Calculated properties

With BLYP, we obtain for Al$_{3}$CoHfNi$_{2}$Zr$_{2}$ (Amm2) a heat of formation of -0.6 eV/atom.
Calculations on Al$_{5}$Ni$_{4}$Ti (110) (P4/mmm) (8.0 Å film) with HSE06 yield a workfunction of 4.6 eV.
With r2SCAN, we obtain for Ca$_{\mathrm{K}}$ (site 1 of 2) in K$_{4}$NbO$_{12}$Ta$_{3}$ (R$\bar{3}$m) (1 in 8) a computed largest E$_{g}$ near the Fermi energy of 2.596 eV and a computed energy gap between occupied and unoccupied states of 0.000 eV.
Calculations on a neutral Au vacancy (next to 12 Au) in Au4Ag (I4/mmm) (25-atom cell) with r2SCAN yield an average outward displacement of the defect's nearest neighbors of -0.054 Å and a largest displacement of a host atom of 0.069 Å.
With PBEsol, we obtain for Cu$_{2}$S$_{5}$Sr$_{2}$U (C2/m) a unit-cell parameter a of 12.90 Å, a unit-cell edge length b of 3.903 Å, a lattice parameter c of 9.170 Å, a theoretical density of 5.629 g/cc, an average distance from each atom to its closest neighbor of 2.456 Å and a conventional unit cell angle β of 116.5 deg.
Calculations on Lu$_{\mathrm{Y}}$ in Ge$_{5}$Y$_{3}$ (P$\bar{6}$2c) (1 in 12) with HSE03 yield a density of states N(E) averaged over approximately E$_{F}$ ± 0.4 eV of 0.259 states/eV per atom.
Calculations on Zn substituting for Bi in Bi2Ge3O9 (P63/m) (1 in 4) with r²SCAN+rVV10 (remark: doubtful: the moment doesn't fit the electron count, so bands are partly filled on this k-mesh) yield a computed largest E$_{g}$ near the Fermi energy of 3.740 eV and a computed energy gap between occupied and unoccupied states of 0.000 eV.
Calculations on Cs2TcBr6 (Fm-3m) with SCAN+rVV10 (remark: doubtful: it includes the strain energy of another functional's geometry) yield a heat of formation of -1.3 eV/atom.
Calculations on spinel Mg$_{2}$O$_{4}$V with PBEsol yield a stiffness matrix element C44 of 88.67 GPa, a largest single-site spin moment (m$_{max}$) of 0.807 Bohr magnetons and a Poisson's ratio ν$_{H}$ in the Hill approximation of 0.297.
With HSE06, we obtain for In$_{\mathrm{Sn}}$ (site 1 of 2) in Au$_{4}$Hf$_{2}$Sn$_{4}$Zr (Fmm2) (1 in 12) a computed largest E$_{g}$ near the Fermi energy of 0.368 eV and a computed energy gap between occupied and unoccupied states of 0.000 eV.
With ωB97X, we obtain for Sn6SiO8 (I-4m2) a computed largest E$_{g}$ near the Fermi energy of 6.848 eV and a computed energy gap between occupied and unoccupied states of 6.848 eV.
Calculations on MoTa$_{3}$ (Pmma) with SCAN+rVV10 yield a density of states N(E) averaged over approximately E$_{F}$ ± 0.2 eV of 0.898 states/eV per atom.
With r²SCAN+rVV10, we obtain for MnV$_{15}$ (Cmmm) a density of states N(E) averaged over approximately E$_{F}$ ± 0.4 eV of 1.426 states/eV per atom.
Calculations on CaN$_{2}$Si (110) (I$\bar{4}$2d) (9.2 Å film) with HSE06 yield a valence band maximum below the vacuum level of 5.1 eV.
With vdW-DF-C09, we obtain for Vac$_{\mathrm{La}}^{0}$ in Ir$_{3}$La$_{2}$NiP$_{4}$ (P$\bar{4}$m2) (40-atom cell, from the pure elements) (remark: doubtful: it includes the strain energy of another functional's geometry) a ΔE$_{f}$ of 5.7 eV.
With r²SCAN+D3(BJ), we obtain for a neutral O interstitial in Mg2YPd3 (P4/mmm) (24-atom cell) a density of states N(E) averaged over approximately E$_{F}$ ± 0.4 eV of 0.357 states/eV per atom.
With rev-vdW-DF2, we obtain for SSe$_{6}$TeW$_{4}$ (P3m1) a computed largest E$_{g}$ near the Fermi energy of 0.621 eV and a computed energy gap between occupied and unoccupied states of 0.621 eV.
With r²SCAN+D4, we obtain for Vac$_{\mathrm{La}}^{0}$ (20-fold site) in Ag$_{2}$Al$_{7}$La$_{3}$ (R$\bar{3}$m) (48-atom cell, from the pure elements) a ΔE$_{f}$ of 3.6 eV.
With PET-OMat-S (machine-learned potential), we obtain for O$_{8}$Pb$_{3}$SrTiV (Amm2) a cell volume per atom of 14 Å^3/atom.
Calculations on InPd$_{2}$Y$_{2}$ (P4/mbm) with HISS (remark: doubtful) yield a density of states N(E) averaged over approximately E$_{F}$ ± 0.2 eV of 0.325 states/eV per atom.
With AM05, we obtain for the (010) surface of TiGeN2O (Cc) (12.0 Å film) (remark: doubtful: it includes the strain energy of another functional's geometry) a surface energy σ of 1.4 J m-2.
Calculations on Ti substituting for Cr in CrSbSe3 (Pnma) (1 in 8) with r2SCAN yield a total spin magnetic moment of the cell of 22 Bohr magnetons and a largest single-site spin moment (m$_{max}$) of 3.163 Bohr magnetons.
Calculations on Hg$_{\mathrm{Au}}$ in AuCsTe$_{2}$Zn (Cmme) (12.5% Hg) with PBEsol yield a total spin magnetic moment of the cell of 1 Bohr magnetons and a largest single-site spin moment (m$_{max}$) of 0.170 Bohr magnetons.
With PBEsol+DMFT, we obtain for FeIn$_{4}$N$_{4}$Ti$_{7}$ (P$\bar{6}$m2) (far pair) a largest paramagnetic-state d-shell local moment at long times of 2.050 Bohr magnetons and a largest instantaneous d-shell magnetic moment of 2.471 Bohr magnetons.
With HLE16, we obtain for a neutral Al vacancy (site 3 of 4) in Sc3InAl4N8 (Pm) (48-atom cell) a total spin magnetic moment of the cell of 2.999 Bohr magnetons and a largest single-site spin moment (m$_{max}$) of 0.639 Bohr magnetons.
With LDA, we obtain for MoTe$_{4}$Ti (P$\bar{3}$m1) a density of states N(E) averaged over approximately E$_{F}$ ± 0.4 eV of 0.414 states/eV per atom.
With RPA@r²SCAN, we obtain for AsNbRh (Pnma) a heat of formation of -0.7 eV/atom.
With r2SCAN, we obtain for CO$_{3}$Tl$_{2}$ (001) (C2/m) (19.2 Å film) a CBM depth below vacuum of 2.6 eV.
With r2SCAN, we obtain for Vac$_{\mathrm{Mg}}^{0}$ in AgCuMgY (F$\bar{4}$3m) (32-atom cell) a density of states N(E) averaged over approximately E$_{F}$ ± 0.4 eV of 0.629 states/eV per atom.
With HSE06, we obtain for the (110) surface of Fe5Pt2PdNi2 (P4/mmm) (7.4 Å film) a computed E$_{gap}$ of 0.0 eV.
With PBEsol, we obtain for the (110) surface of MnNiSn (F-43m) (6.1 Å film) a surface energy σ of 1.6 J m-2.
With SevenNet-0 (machine-learned potential), we obtain for O$_{7}$Sc$_{2}$Zr$_{2}$ (C2/m) a softest optical mode frequency at q = 0 (negative if unstable) of 33.77 1/cm.